Compound & Symmetry & System & Method & Result \\
\hline
FeAl6Ge2 & P-62m, hexagonal & (10-10) facet, 5.8 Å thin film & v2-sregTM & density of states within about 0.2 eV of the Fermi energy 0.343 states/eV per atom \\
PtAg2Cu3 & Pmmm, orthorhombic & - & GGA-PBEsol & density of states within about 0.2 eV of the Fermi energy 0.312 states/eV per atom; shear modulus (VRH average) 44.01 GPa; Hill-averaged Young's modulus 121.2 GPa; isotropic Poisson ratio (VRH) 0.377; longitudinal sound velocity v_l (polycrystalline) 4.300 km/s; shear sound speed (polycrystalline) 1.913 km/s \\
HfIn2 & I41/amd, tetragonal & (001) facet, 13.4 Å thin film & MS-B86bl & density of states within about 0.2 eV of the Fermi energy 0.414 states/eV per atom \\
HfV2Ga4 & I4/mmm & (101) surface, 16.0 Å film & WC & density of states within about 0.2 eV of the Fermi energy 0.603 states/eV per atom \\
Ta2BSe2 & R-3m, rhombohedral & atomically thin sheet, 1-layer slab & rev-vdW-DF2 & density of states within about 0.2 eV of the Fermi energy 0.347 states/eV per atom \\
SrMgZn2 & R-3m, rhombohedral & (11-20) facet, 9.2 Å thin film & r²SCAN & density of states within about 0.2 eV of the Fermi energy 0.538 states/eV per atom \\
Ti5Ru & P4/mmm & (110) surface, 8.5 Å film & GGA-PBEsol & density of states within about 0.2 eV of the Fermi energy 1.210 states/eV per atom \\
Ti2V2Mn & I4/mmm & (101) surface, 11.8 Å film & LDA & density of states within about 0.2 eV of the Fermi energy 1.287 states/eV per atom \\
CoMoAs2 & P63/mmc, hexagonal & (10-10) facet, 11.8 Å thin film & r²SCAN & density of states within about 0.2 eV of the Fermi energy 0.693 states/eV per atom \\
Ti2ZnAl3 & Cmmm, orthorhombic & - & LDA & density of states within about 0.2 eV of the Fermi energy 0.521 states/eV per atom \\
NiPt & P3m1, trigonal & (11-20) facet, 4.0 Å thin film & r²SCAN & density of states within about 0.2 eV of the Fermi energy 0.817 states/eV per atom; near-E_F spin polarization -58.24 %; maximum local spin moment 1.108 Bohr magnetons \\
Ca3PdGa3Ge2 & P-62m, hexagonal & (10-10) facet, 17.9 Å thin film & HSE & density of states within about 0.2 eV of the Fermi energy 0.366 states/eV per atom \\